{"formula": "cubic (3C) AlGaN2 film 7 microns thick with a dopant density of 1 x 10^16 cm^-3", "xc": "VASP (PBE)", "breakdown voltage [V]": 1280, "log10 of the tunnelling current at breakdown [A/cm²]": -5.66, "field at which electrons ionise 10⁴ times per cm [MV/cm]": 3.42, "electrons' drift velocity at breakdown [10⁷ cm/s]": 1.03, "holes' ionisation threshold [eV]": 3.81}
{"formula": "F–Si–Si–H surface dimer", "xc": "VASP (PBE, half hole)", "Si 2p shift of the left atom [eV]": 1.08, "Si 2p shift of the right atom [eV]": 0.19}
{"formula": "HfZr2 (010)", "sg": "No. 12", "xc": "r2SCAN", "surface energy [J/m2]": 1.9}
{"formula": "CuGaO2–CuAlO2 alloy (5% CuAlO2) doped with Mg to 10^20.7 cm⁻³, grown at 1050 °C, anion share 1, copper share 1 and a hydrogen partial pressure of 10^0 bar, with a post-growth anneal at 500 °C", "xc": "Our DFT code (r²SCAN)", "remark": "hydrogen from H2 or its compound with the anion, whichever gives it the lower chemical potential; in holes, at the solubility limit", "log10 of the doping limit per cm³": 21.32}
{"formula": "KNaO", "sg": "No. 62", "xc": "r2SCAN", "density [g/cm³]": 2.75, "energy above competing phases [meV/atom]": 12, "cohesive energy [eV/atom]": 2.84}
{"formula": "Li2B3N3Te", "sg": "No. 150", "xc": "HSE06", "calculated least direct gap [eV]": 3.38}
{"formula": "H/Ge1Si2/CH3 under 3% compressive strain at a hole density of 1.65×10¹³ cm⁻²", "xc": "Quantum ESPRESSO (PBE, charged gate)", "Stark shift of the gap [meV]": 86}
{"formula": "cubic (3C) C drift region of thickness 20 µm and dopant density 2 × 10^15 cm^-3", "xc": "VASP (PBE)", "breakdown voltage [V]": 3530, "electrons' drift velocity at breakdown [10⁷ cm/s]": 1.68, "holes' ionisation threshold [eV]": 6.28}
{"formula": "CdBeSiSe4", "sg": "No. 82", "xc": "r²SCAN+rVV10", "net magnetic moment [μB/atom]": 0.0}
{"formula": "Na2SnO3", "sg": "C2/c", "expt.": "Na2SnO3 (phase not stated): formation enthalpy = -1.99 eV/atom (298 K)", "xc": "r2SCAN", "formation energy [eV/atom]": -1.9}
{"formula": "Mg3AlP3", "sg": "No. 14", "xc": "r2SCAN", "formation energy [eV/atom]": -0.8}
{"formula": "beryllium in Ga22In14N36 of thickness 15 nm", "xc": "HSE06 configuration-coordinate curves", "barrier to electron capture [eV]": 0.116}